First-principles data

| Compound | Space group | System | Method | Remark | Magnetic moment [Bohr magnetons per atom] |
|---|---|---|---|---|---|
| monoclinic hafnium chromium titanium nitride (HfCr2TiN2) | Pm | - | r2SCAN | doubtful | 0.4 |
| orthorhombic barium iron oxide (Ba2Fe13O22) | Cmce | - | r2SCAN+rVV10 | - | 1.7 |
| tetragonal Ni12In3Sn intermetallic | P4/mmm | - | HSE06 | - | 0.4 |
| LaFe2Ga | P63/mmc | on the lattice of LaFe2Si | WC | - | 0.8 |
| Cu2CoI4 | Fmm2 | +2.25% biaxial strain in the (001) plane | LDA | - | 0.0 |
| monoclinic Cr2TiTe2Se2 | Cm | -1.5% uniaxial strain along [100] | SOGGA11 | - | 0.9 |
| tetragonal yttrium iron germanide (YFe2Ge2) | I4/mmm | +2.25% biaxial strain in the (001) plane, other dimensions held | r2SCAN | doubtful: it relaxed to a cell whose proportions differ from the given one's by over 8% | 1.1 |
| monoclinic Co3CuNi4 intermetallic | Cm | +3% biaxial strain in the (001) plane | PBEsol | - | 0.9 |